First-principles data

When a Si vacancy near the interface of SiO2 on relaxed Si0.25Ge0.75(001) (0.2 Å into the amorphous SiO2 from interface 1, at a site bonded to 2 O + 2 Si) is calculated with r2SCAN (remark: one site in one model; one charge is only metastable; the defect moves or rebonds away from this site; includes a wider rearrangement of the stack; not converged with the cell's size; the same calculation in HSE06 missed its lab check), the transition level above valence band of Si0.25Ge0.75 (0/-2) is 0.56 eV.